{"formula": "the Al vacancy on Al-terminated D513 Ni2Al3(10-11)", "case": "ideal cut, lowest-energy termination", "xc": "GGA-PBEsol", "remark": "the same calculation in r2SCAN missed its lab check on pure metals' adatoms", "migration energy along [010] [eV]": 0.33, "ΔEf + ΔEm for diffusive transport along [010], stoichiometric crystal at 300 °C [eV]": 0.81, "hopping barrier across [010] [eV]": 1.02, "effective diffusion barrier across [010], formation energy plus migration barrier, stoichiometric crystal at 300 °C [eV]": 1.50}
{"formula": "the Rh adatom on Al/Rh-terminated CsCl-type RhAl(211)", "case": "ideal cut", "xc": "GGA-PBEsol", "remark": "the same calculation in r2SCAN missed its lab check on pure metals' adatoms; a lower path may exist; this ideal face wouldn't be stable in equilibrium", "hopping barrier across [01-1] [eV]": 2.23, "effective diffusion barrier across [01-1], formation energy plus migration barrier, stoichiometric crystal at 300 °C [eV]": 3.45}
{"formula": "w-AlN", "case": "Al-vacancy-assisted migration of Al-site Ga, path: the lowest for long-range travel within one plane, charge -3", "xc": "HSE", "remark": "not checked against measurements", "migration energy barrier [eV]": 2.21}
{"formula": "ordered Hf0.5Zr0.5O2", "sg": "Pc, no. 7", "case": "interstitial S (S_i) diffusion, an ordered alloy, path: the lowest for long-range travel along one line, charge +2", "xc": "GGA-PBEsol", "remark": "not checked against measurements", "migration energy barrier [eV]": 1.39}
{"formula": "NbB2", "sg": "P6/mmm, no. 191", "case": "interstitial Ru (Ru_i) diffusion", "xc": "RPBE on r2SCAN geometries", "remark": "not checked against measurements", "activation energy for migration within the (001) plane [eV]": 3.14, "upper bound on the 3D migration barrier [eV]": 3.41, "formation energy of the highest transition state for Ru migration, referenced to bulk Ru [eV]": 9.56, "true interstitial energy above the ground-state configuration on a host lattice site [eV]": 3.04, "Em for the direct interstitial mechanism, solute never residing on a host site [eV]": 0.10}
{"formula": "c-BN", "case": "interstitial H (H_i) diffusion, path: the lowest for long-range travel, charge -1", "xc": "r²SCAN", "remark": "not checked against measurements", "migration energy barrier [eV]": 1.38, "migration volume (positive if pressure raises the barrier) [Å3]": 2.0, "strain derivative of the migration barrier for biaxial strain in the (001) plane (tensile positive), minimum over orientations [meV/%]": -116, "strain derivative of the migration barrier for biaxial strain in the (001) plane (tensile positive), maximum over orientations [meV/%]": -3, "minimum strain derivative of the migration barrier over orientations, uniaxial stress along [110] (tensile strain positive) [meV/%]": -208, "highest change in migration barrier per unit tensile strain over all orientations, uniaxial stress along [110] [meV/%]": 91}
{"formula": "Mo2C", "sg": "Pbcn, no. 60", "case": "Ni diffusion via vacancies, substituting for Mo, with an Mo vacancy partner, cell setting a < c < b", "xc": "r²SCAN", "remark": "not checked against measurements; a lower path may be missing; activation energies built on it missed their lab check", "migration energy along [001] [eV]": 2.82, "upper limit of the migration energy within the (010) plane [eV]": 2.84, "upper bound on the 3D migration barrier [eV]": 2.92, "energy of the highest solute–vacancy exchange transition state above the lowest-energy solute–vacancy pair [eV]": 1.68}
{"formula": "single Cu vacancy on CuAl(20-1) (C2/m phase, Al/Cu termination)", "case": "top atoms rearranged to the lowest-energy geometry found in the as-cut cell, unit cell with β = 125°", "xc": "RPBE", "remark": "the same calculation in r2SCAN missed its lab check on pure metals' adatoms; a lower path may exist; this form of the face wouldn't be stable in equilibrium", "hopping barrier across [0-10] [eV]": 1.25}
{"formula": "bixbyite In2O3", "case": "interstitial Al (Al_i) diffusion, path: the lowest for long-range travel, charge +3", "xc": "GGA-PBEsol", "remark": "not checked against measurements", "migration energy barrier [eV]": 1.48, "migration volume (positive if pressure raises the barrier) [Å3]": -3.5, "strain derivative of the migration barrier for biaxial strain in the (001) plane (tensile positive), minimum over orientations [meV/%]": -16, "strain derivative of the migration barrier for biaxial strain in the (001) plane (tensile positive), maximum over orientations [meV/%]": 64, "minimum strain derivative of the migration barrier over orientations, uniaxial stress along [110] (tensile strain positive) [meV/%]": -44, "highest change in migration barrier per unit tensile strain over all orientations, uniaxial stress along [110] [meV/%]": 87}
{"formula": "MoSi2", "sg": "I4/mmm, no. 139", "case": "interstitial Cu (Cu_i) diffusion", "xc": "PBEsol on r2SCAN geometries", "remark": "not checked against measurements", "activation energy for migration within the (001) plane [eV]": 3.24, "upper bound on the 3D migration barrier [eV]": 3.73}
{"formula": "VSi2", "sg": "P6222, no. 180", "case": "substitutional Si on the V sublattice paired with a single V vacancy", "xc": "GGA-PBEsol", "remark": "the same calculation in r2SCAN missed its lab check on diffusion in compounds; a lower path may exist", "Em in the basal plane [eV]": 4.66, "activation enthalpy of diffusion perpendicular to c, ΔHf + ΔHm, at stoichiometry and 300 °C [eV]": 9.70, "Em along c [eV]": 4.58, "Q∥c (formation plus migration), stoichiometric crystal at 300 °C [eV]": 9.61}
{"formula": "β-Ga2O3", "case": "Ga-vacancy-assisted migration of Ga-site Hf, path: the lowest for long-range travel along one line, charge -2", "xc": "r²SCAN", "remark": "depends on the cell's size; not checked against measurements", "migration energy barrier [eV]": 2.48, "migration volume (positive if pressure raises the barrier) [Å3]": 1.4, "∂Em/∂ε_biax in the (001) plane, tensile strain positive [meV/%]": 129, "strain derivative of the migration barrier for uniaxial stress along [100] (tensile strain positive) [meV/%]": 106}
{"formula": "NiSi", "sg": "Pnma, no. 62", "case": "Au diffusion via vacancies, substitutional on the Si site, paired with a Si vacancy, b < a < c setting", "xc": "PBEsol on r2SCAN geometries", "remark": "not checked against measurements; activation energies built on it missed their lab check", "migration energy along [010] [eV]": 1.35, "upper bound on the 3D migration barrier [eV]": 1.61, "energy of the highest solute–vacancy exchange transition state above the lowest-energy solute–vacancy pair [eV]": 0.39}
{"formula": "Zr adatom on Al-terminated D023 Al3Zr(110)", "case": "lowest-energy termination, no surface reconstruction", "xc": "RPBE", "remark": "the same calculation in r2SCAN missed its lab check on pure metals' adatoms; its lowest form is Zr on Al's site plus Al adatom", "migration energy along [-110] [eV]": 1.07, "ΔEf + ΔEm for diffusive transport along [-110], stoichiometric crystal at 300 °C [eV]": 2.45, "hopping barrier along [-110] measured from the deepest metastable state on the hop path [eV]": 0.93}
{"formula": "TiTaN2", "sg": "I41/amd, no. 141", "case": "interstitial Al (Al_i) diffusion, ordered phase of the alloy", "xc": "HSE06 on r2SCAN geometries", "remark": "not checked against measurements; a hybrid on so coarse a k-mesh is unreliable in a metal", "migration energy along [100] [eV]": 0.82}
{"formula": "TiB2", "sg": "P6/mmm, no. 191", "case": "interstitial Al (Al_i) diffusion", "xc": "r²SCAN", "remark": "not checked against measurements", "activation energy for migration within the (001) plane [eV]": 2.43, "Em (3D) [eV]": 2.89, "true interstitial energy above the ground-state configuration on a host lattice site [eV]": 2.26, "Em for the direct interstitial mechanism, solute never residing on a host site [eV]": 0.17}
{"formula": "HfAl", "sg": "Cmcm", "case": "Al on Hf's site paired with one Hf vacancy", "xc": "GGA-PBEsol", "remark": "the same calculation in r2SCAN missed its lab check on diffusion in compounds; its lowest form is Al vacancy plus 2 × Al on Hf's site; a lower path may exist", "migration barrier along the a axis [eV]": 1.80, "Ea for diffusion ∥ a, including the formation energy, stoichiometric material at 300 °C [eV]": 5.55, "activation energy for a-axis migration, measured from the lowest-lying metastable configuration on the path [eV]": 1.65, "migration energy Em (∥ b) [eV]": 2.05, "total diffusion barrier along the b axis including defect formation, at stoichiometry and 300 °C [eV]": 5.80, "energy of the saddle point for b-axis diffusion above the unreconstructed defect configuration [eV]": 1.90}
{"formula": "Ir", "sg": "Fm-3m, no. 225", "case": "Ir vacancy hopping, matrix self-diffusion", "xc": "r²SCAN", "remark": "not checked against measurements", "Em (3D) [eV]": 2.65}
{"formula": "HfN", "sg": "Fm-3m, no. 225", "case": "Co diffusion via vacancies, replacing hafnium, with a hafnium-site vacancy as its partner", "xc": "PBEsol on r2SCAN geometries", "remark": "not checked against measurements; activation energies built on it missed their lab check", "Em (3D) [eV]": 3.11, "energy of the highest solute–vacancy exchange transition state above the lowest-energy solute–vacancy pair [eV]": 3.11}
{"formula": "InGaZnO4", "sg": "P2/m, no. 10", "case": "interstitial B (B_i) diffusion, with its cations ordered, path: the lowest for long-range travel along one line, charge +3", "xc": "r²SCAN", "remark": "not checked against measurements", "migration energy barrier [eV]": 1.42}
{"formula": "CuAu-I ordered In0.5Ga0.5As", "case": "interstitial Al (Al_i) diffusion, an ordered alloy, path: the lowest for long-range travel within one plane, charge +3", "xc": "r²SCAN", "remark": "not checked against measurements", "migration energy barrier [eV]": 1.19, "migration volume (positive if pressure raises the barrier) [Å3]": -6.9, "∂Em/∂ε_biax in the (001) plane, tensile strain positive [meV/%]": 38, "minimum strain derivative of the migration barrier over orientations, for tensile strain under uniaxial stress along [100] of the tetragonal cell [meV/%]": 14, "highest slope of migration energy versus tensile strain among orientations, uniaxial stress along [100] (tetragonal axes) [meV/%]": 24}
{"formula": "3C-SiC", "sg": "F-43m, no. 216", "case": "interstitial O (O_i) diffusion, path: the lowest for long-range travel, charge 0", "xc": "GGA-PBEsol", "remark": "depends on the cell's size; not checked against measurements", "migration energy barrier [eV]": 2.60, "migration volume (positive if pressure raises the barrier) [Å3]": 0.5, "strain derivative of the migration barrier for biaxial strain in the (001) plane (tensile positive), minimum over orientations [meV/%]": -35, "strain derivative of the migration barrier for biaxial strain in the (001) plane (tensile positive), maximum over orientations [meV/%]": 42, "minimum strain derivative of the migration barrier over orientations, uniaxial stress along [110] (tensile strain positive) [meV/%]": -57, "highest change in migration barrier per unit tensile strain over all orientations, uniaxial stress along [110] [meV/%]": 102}
{"formula": "NiSi2", "sg": "Fm-3m, no. 225", "case": "Ni–Si vacancy pair", "xc": "GGA-PBEsol", "remark": "the same calculation in r2SCAN missed its lab check on diffusion in compounds", "migration energy barrier [eV]": 1.45, "Esp − E_unrec, saddle point minus unreconstructed defect [eV]": 1.45}
{"formula": "NiAl", "sg": "Pm-3m, no. 221", "case": "Al_Ni–V_Ni defect complex", "xc": "RPBE", "remark": "the same calculation in r2SCAN missed its lab check on diffusion in compounds", "migration energy barrier [eV]": 2.09, "activation enthalpy of diffusion, ΔHf + ΔHm, at stoichiometry and 300 °C [eV]": 4.61}
{"formula": "ScAl", "sg": "Pm-3m, no. 221", "case": "interstitial Al", "xc": "GGA-PBEsol", "remark": "the same calculation in r2SCAN missed its lab check on diffusion in compounds", "migration energy barrier [eV]": 0.95, "activation enthalpy of diffusion, ΔHf + ΔHm, at stoichiometry and 300 °C [eV]": 4.17, "migration barrier relative to the lowest metastable state along the path [eV]": 0.95}
{"formula": "Al vacancy on Al/Au-terminated fluorite AuAl2(110)", "case": "ideal, unreconstructed surface", "xc": "RPBE", "remark": "the same calculation in r2SCAN missed its lab check on pure metals' adatoms; this ideal face wouldn't be stable in equilibrium", "migration energy along [-110] [eV]": 0.37, "ΔEf + ΔEm for diffusive transport along [-110], stoichiometric crystal at 300 °C [eV]": 0.74, "hopping barrier across [-110] [eV]": 0.37, "effective diffusion barrier across [-110], formation energy plus migration barrier, stoichiometric crystal at 300 °C [eV]": 0.74}
{"formula": "CoSi2", "sg": "Fm-3m", "case": "Al migration by the interstitial mechanism", "xc": "RPBE on r2SCAN geometries", "remark": "not checked against measurements", "Em (3D) [eV]": 2.61, "formation energy of the highest transition state for Al migration, referenced to bulk Al [eV]": 3.64}
{"formula": "zinc-blende Si0.5Ge0.5", "case": "interstitial Au (Au_i) diffusion, an ordered alloy, path: the lowest for long-range travel, charge -1", "xc": "GGA-PBEsol", "remark": "not checked against measurements", "migration energy barrier [eV]": 0.65}
{"formula": "single Zr vacancy on Zr4Al3(10-11) (P6/mmm phase, Al/Zr termination)", "case": "most stable rearrangement of the surface atoms found with 1×1 periodicity", "xc": "RPBE", "remark": "the same calculation in r2SCAN missed its lab check on pure metals' adatoms; may include the magnetism of the slab's underside; uses lower magnetic states in which it wasn't relaxed", "migration energy along [010] [eV]": 1.48, "ΔEf + ΔEm for diffusive transport along [010], stoichiometric crystal at 300 °C [eV]": 2.17}
{"formula": "Rh", "sg": "Fm-3m", "case": "V migration by the vacancy mechanism, path: the lowest for long-range travel, on Rh's site, paired with a vacancy of Rh", "xc": "r²SCAN", "migration energy barrier [eV]": 1.59}
{"formula": "TaSi2", "sg": "P6222", "case": "Li migration by the interstitial mechanism", "xc": "RPBE on r2SCAN geometries", "remark": "not checked against measurements", "migration energy along [100] [eV]": 1.21, "Em (3D) [eV]": 1.54, "formation energy of the highest transition state for Li migration, referenced to bulk Li [eV]": 3.88}
{"formula": "Ti2AlC", "sg": "P63/mmc", "case": "Ru migration by the interstitial mechanism", "xc": "r²SCAN", "remark": "not checked against measurements", "activation energy for migration within the (001) plane [eV]": 0.59, "upper bound on the 3D migration barrier [eV]": 7.56, "formation energy of the highest transition state for Ru migration, referenced to bulk Ru [eV]": 1.10}